(Ta2O5)0.361(ZrO2)0.354(TiO2)0.218(GeO2)0.068 glass by r2SCAN with HSE06's shift (remark: a learned potential made the glass) → calculated Tauc gap energy E_T 4.627 eV, index of refraction at 633 nm 2.135
(Al2O3)0.183(SiO2)0.189(TeO2)0.627 glass by r2SCAN with HSE06's shift (remark: a learned potential made the glass) → calculated Tauc gap energy E_T 3.894 eV, index of refraction at 633 nm 1.904
amorphous Ge81Al12Ti7 oxide by r2SCAN with HSE06's shift (remark: a learned potential made the glass) → calculated Tauc gap energy E_T 5.013 eV, index of refraction at 633 nm 1.651
amorphous Al51La49 oxide by r2SCAN with HSE06's shift (remark: a learned potential made the glass) → calculated Tauc gap energy E_T 5.582 eV, index of refraction at 633 nm 1.890
(Nb2O5)0.117(HfO2)0.134(TeO2)0.749 glass by r2SCAN with HSE06's shift (remark: a learned potential made the glass) → calculated Tauc gap energy E_T 3.662 eV, index of refraction at 633 nm 2.163
amorphous Ta37Si35Zr28 oxide by r2SCAN with HSE06's shift (remark: a learned potential made the glass) → calculated Tauc gap energy E_T 5.067 eV, index of refraction at 633 nm 1.876
amorphous Ta70Al30 oxide by r2SCAN with HSE06's shift (remark: a learned potential made the glass) → calculated Tauc gap energy E_T 4.845 eV, index of refraction at 633 nm 1.957
(Ta2O5)0.336(SiO2)0.322(HfO2)0.28(Al2O3)0.063 glass by r2SCAN with HSE06's shift (remark: a learned potential made the glass) → calculated Tauc gap energy E_T 4.965 eV, index of refraction at 633 nm 1.909
(La2O3)0.377(ZrO2)0.462(Al2O3)0.162 glass by r2SCAN with HSE06's shift (remark: a learned potential made the glass) → calculated Tauc gap energy E_T 5.280 eV, index of refraction at 633 nm 2.031
Ge21Sb12Te67 glass by r2SCAN with HSE06's shift (remark: a learned potential made the glass; this method failed a lab check: Tauc gap, between like materials) → calculated Tauc gap energy E_T 0.609 eV
Ge9Se91 glass by r2SCAN with HSE06's shift (remark: a learned potential made the glass; this method failed a lab check: Tauc gap, between like materials) → calculated Tauc gap energy E_T 1.557 eV
(SiO2)0.883(Li2O)0.117 glass by r2SCAN with HSE06's shift (remark: a learned potential made the glass) → calculated Tauc gap energy E_T 7.302 eV, index of refraction at 633 nm 1.499
Ge5Sb31Te41S23 glass by r2SCAN with HSE06's shift (remark: a learned potential made the glass; this method failed a lab check: Tauc gap, between like materials) → calculated Tauc gap energy E_T 0.871 eV
Al0.59Si0.41O1.415N0.193 glass by r2SCAN with HSE06's shift (remark: a learned potential made the glass) → calculated Tauc gap energy E_T 5.676 eV, index of refraction at 633 nm 1.638
amorphous Ta54Si18Hf17Al11 oxide by r2SCAN with HSE06's shift (remark: a learned potential made the glass) → calculated Tauc gap energy E_T 4.865 eV, index of refraction at 633 nm 1.940
(La2O3)0.108(Ta2O5)0.082(Bi2O3)0.076(TeO2)0.734 glass by r2SCAN with HSE06's shift (remark: a learned potential made the glass) → calculated Tauc gap energy E_T 3.832 eV, index of refraction at 633 nm 2.154
(ZrO2)0.517(Y2O3)0.124(HfO2)0.236(SiO2)0.124 glass by r2SCAN with HSE06's shift (remark: a learned potential made the glass) → calculated Tauc gap energy E_T 5.256 eV, index of refraction at 633 nm 2.062
(La2O3)0.391(Y2O3)0.172(HfO2)0.25(ZrO2)0.188 glass by r2SCAN with HSE06's shift (remark: a learned potential made the glass) → calculated Tauc gap energy E_T 5.255 eV, index of refraction at 633 nm 2.071
(SiO2)0.519(Al2O3)0.252(Na2O)0.23 glass by r2SCAN with HSE06's shift (remark: a learned potential made the glass) → calculated Tauc gap energy E_T 5.755 eV, index of refraction at 633 nm 1.525
(SiO2)0.936(Y2O3)0.064 glass by r2SCAN with HSE06's shift (remark: a learned potential made the glass) → calculated Tauc gap energy E_T 6.690 eV, index of refraction at 633 nm 1.523
(Al2O3)0.258(HfO2)0.252(TeO2)0.491 glass by r2SCAN with HSE06's shift (remark: a learned potential made the glass) → calculated Tauc gap energy E_T 4.083 eV, index of refraction at 633 nm 1.974
(SiO2)0.59(GeO2)0.41 glass by r2SCAN with HSE06's shift (remark: a learned potential made the glass) → calculated Tauc gap energy E_T 5.556 eV, index of refraction at 633 nm 1.543
Ge27Sb19Se54 glass by r2SCAN with HSE06's shift (remark: a learned potential made the glass; this method failed a lab check: Tauc gap, between like materials) → calculated Tauc gap energy E_T 1.037 eV
amorphous B62Ti17Si15Al6 oxide by r2SCAN with HSE06's shift (remark: a learned potential made the glass) → calculated Tauc gap energy E_T 4.771 eV, index of refraction at 633 nm 1.634